Crystal	System	Functional	Remark	Energy to desorb the etch product [eV]
amorphous HfO$_{2}$ with 6.7 F/nm²	reaction Hf(HCOO)2* + 2 F* → Hf vacancy + HfF2(HCOO)2(g) at a top Hf atom (originally bonded to 5 F and 1 O), surface area of 1.19 nm² per cell	ωB97M-V//r²SCAN+rVV10	not checked against measurements; one patch of a glass that a learned potential made; the surface is metastable, as it has a lower form	5.64
fluorinated β-Ga$_{2}$O$_{3}$(010) with 11.6×10¹⁴ F/cm²	reaction Ga(PEt3)* + 3 F* → Ga vacancy + GaF3(PEt3)(g) at a top Ga atom (originally bonded to 3 F and 2 O), surface area of 1.37 nm² per cell	rev-vdW-DF2//r²SCAN+rVV10	not checked against measurements; the surface is metastable, as it has a lower form	4.57
MgCl2(10-14)	reaction Mg(N2H4)2* + 2 Cl* → Mg vacancy + MgCl2(N2H4)2(g) at a top Mg atom (originally bonded to 5 Cl), 1.56 nm² cell	r²SCAN+rVV10	not checked against measurements	3.40
fluorinated wurtzite ZnO(10$\bar{1}$0) with 11.9 F/nm²	reaction Zn(py)* + 2 F* → Zn vacancy + ZnF2(py)(g) (py = pyridine) at a top Zn atom (originally bonded to 4 F and 1 O), surface area of 1.34 nm² per cell	RPBE//r²SCAN+rVV10	not checked against measurements; a state may be metastable; the surface is metastable, as it has a lower form	0.41
fluorinated α-Al$_{2}$O$_{3}$ (0001) surface with an F coverage of 15.3 nm⁻²	reaction Al(C2H5)3* → Al vacancy + Al(C2H5)3(g) at a top Al atom (originally bonded to 3 O and 3 F), surface area of 1.37 nm² per cell	HSE06-D3(BJ)//r²SCAN+rVV10	not checked against measurements	0.99
HfF$_{4}$(100) carrying one additional HfF$_{4}$ formula unit	reaction Hf(py)2* + 4 F* → HfF4(py)2(g) (py = pyridine) at the added Hf atom (originally bonded to 6 F), surface area of 1.52 nm² per cell	r²SCAN+rVV10	not checked against measurements	3.30
CoCl$_{2}$(10$\bar{1}$4) slab	reaction Co(CH3CN)* + 2 Cl* → Co vacancy + CoCl2(CH3CN)(g) at a top Co atom (originally bonded to 5 Cl), surface area of 1.49 nm² per cell	ωB97M-V//r²SCAN+rVV10	not checked against measurements	3.06
HfF$_{4}$ in the amorphous phase	reaction HfBr3* + F* → Hf vacancy + HfFBr3(g) at a top Hf atom (originally bonded to 6 F), surface area of 1.39 nm² per cell	r²SCAN+rVV10	not checked against measurements; a state may be metastable; one site of one small amorphous model	2.65
AlOF in the amorphous phase	reaction Al(Me2amd)2* + F* → Al vacancy + AlF(Me2amd)2(g) (Me2amd = N,N'-dimethylacetamidinate) at a top Al atom (originally bonded to 4 F and 2 O), after surface restructuring, in a cell of 1.39 nm²	r²SCAN+rVV10	not checked against measurements; a state may be metastable; one site of one small amorphous model	4.66
α-AlF$_{3}$(01$\bar{1}$2) with a single AlF$_{3}$ ad-unit	reaction Al(TMEDA)* + 3 F* → AlF3(TMEDA)(g) (TMEDA = tetramethylethylenediamine) at the added Al atom (originally bonded to 5 F), surface area of 1.92 nm² per cell	ωB97M-V//r²SCAN+rVV10	not checked against measurements	3.90
NiCl$_{2}$(10$\bar{1}$4) carrying one additional NiCl$_{2}$ formula unit	reaction Ni(acac)2* → Ni(acac)2(g) at the added Ni atom (originally bonded to 4 Cl), surface area of 1.44 nm² per cell	RPBE//r²SCAN+rVV10	not checked against measurements; another spin state is close in energy	-0.76
GaF$_{3}$(01$\bar{1}$2) carrying one additional GaF$_{3}$ formula unit	reaction Ga(acac)2* + F* → GaF(acac)2(g) at the added Ga atom (originally bonded to 6 F), surface area of 2.01 nm² per cell	ωB97M-V//r²SCAN+rVV10	not checked against measurements; a state may be metastable	3.48